Simulation summary

Q: What does LAK give for CoCu (P-6m2)?
A: The magnetic moment is 0.90 μB per atom.

Task: estimate the LDA result for WCo2Al (Fm-3m) (opposite spins on successive (001) layers).
Answer: magnetic moment 0.00 μB per atom

Q: What does LDA give for Mn4Bi3As (P-6m2)?
A: The magnetic moment is 1.76 μB per atom.

Task: estimate the WC+U result for hexagonal gadolinium sesquioxide (P-3m1) (biaxially strained by +1% in the (0001) plane).
Answer: magnetic moment 2.80 μB per atom

Task: estimate the LAK result for CdMnTe2 (P3m1) (at p = 1.5 GPa).
Answer: magnetic moment 1.25 μB per atom

Task: estimate the PBE result for MnFePd2 (Pmmm).
Answer: magnetic moment 0.00 μB per atom

Q: What does PBEsol give for Co3Cu3Sn2 (Pmm2) (+2.4% strain along [100], no Poisson relaxation)?
A: The magnetic moment is 0.35 μB per atom.

Task: estimate the WC result for Bi2AlFeO6 (Amm2).
Answer: magnetic moment 0.50 μB per atom